First-principles data

When zb-GaN:Gd with Gd on 41.7% of cation sites (stress-free, one quasi-random Ga28Gd20N48 cell) is calculated with HSE06 on r²SCAN+rVV10 geometries (remark: not checked against measurements), the energy relative to the wurtzite phase is 76.3 meV per formula unit.
When the reaction Cu(dmap)2* → Cu(CH3N(CH3)CH2CH(CH2)O)(dmap)* + H* on Al-terminated θ-CuAl2(001) (dmap: 1-dimethylamino-2-propoxide) is calculated with harmonic transition-state theory on RPBE//rev-vdW-DF2, the lg(k_fwd/s⁻¹) at 200 °C is -4.8, the lg(k_fwd/s⁻¹) at 300 °C is -1.7, the lg(k_fwd/s⁻¹) at 400 °C is 0.4 and the log10 of the fraction of gas-phase collisions with the surface that lead to reaction at 300 °C is 0.0.
When the (N_O–Vac_O) defect complex in tetragonal GeO2 (charge -1, atom: Ge with 1 N at 1.80 Å and 4 O at 1.82 to 1.90 Å, 1.8 Å from the defect) is calculated with r²SCAN ΔSCF (remark: such values missed their lab check), the Ge 2p core-electron binding energy shift (ΔCEBE) relative to the pristine lattice is -0.76 eV, the initial-state Ge 2p binding-energy shift with respect to the pristine crystal is -0.50 eV and the final-state term of the Ge 2p CLS (referenced to the defect-free bulk) is -0.26 eV.
When the gas-phase dissociation ZrCl(NH2) → ZrCl + NH2 is calculated with r²SCAN-D4//ωB97X-D3(BJ) (remark: not checked against measurements; a ground state's spin is unsure), the energy required to break the bond at T = 0 K is 4.27 eV.
When the reaction TiBr* → Ti* + Br* on Al-terminated γ-TiAl(110) is calculated with r²SCAN+rVV10//rev-vdW-DF2 (remark: this method puts whole depositions too far uphill; the energy of spin polarization is rev-vdW-DF2's; the slab's lower magnetic state isn't used), the ΔE of reaction with adsorbates at infinite separation is 0.97 eV.
When a free-standing (001) film of 8 cation layers cut from monoclinic (P21/c) ZrO2 (with 2 H2O taken up on each face per 27 Å² cell) is calculated with HSE06 on r²SCAN+rVV10 geometries (remark: not checked against measurements; sensitive to the arrangement of H; the k-mesh can miss a band edge), the two-surface average ionization energy (IE) is 7.14 eV, the EA (average of both surfaces) is 1.87 eV and the calculated energy gap (counting any surface states) is 5.28 eV.
We ran LC-ωPBE-D3(BJ)/SMD//B3LYP-D4 on the aqueous cleavage of the As-O bond of As(OH)2-OAs(OH)2 (a cluster model of the native oxide of a III-V compound of As) by F⁻ (3 further explicit waters, etchant at 1 mol/L, associative path) (remark: this method missed its lab check; the change with temperature is unreliable) and found that its log₁₀(k_TST/s⁻¹) per bond (80 °C, [etchant] = 1 M) is 1.2.
When a Cl atom (bonded to Si of the surface) of reacted MoCl5 (split into Cl3Mo (on Co and Si), Cl (on Co and Si) and Cl (on Si)) on CoSi2(111) without adsorbates, its outer trilayer consisting of one Co plane between two Si planes (coverage 0.91 per nm²) is calculated with r²SCAN on r²SCAN+rVV10 geometries (remark: other products may be lower), the net Bader charge of the chlorine atom in the ground state is -0.73 e, the Bader charge on core-ionised Cl, counting the hole's positive charge is -0.06 e and the adsorbate Bader electron gain in the core-hole state (overstates charge transfer) is 0.46.